film of Ti5Si3(10-10) on SnSe(100) (Pnma) by r2SCAN+rVV10 (remark: this method failed a lab check: work of separation) => work of separation 2.29 J/m²
InP(111)A/AlSb(111)B heterostructure, lattice match 3 by HSE06 (remark: not checked against measurements) => valence offset (film less substrate) -0.68 eV, conduction offset (film less substrate) -0.85 eV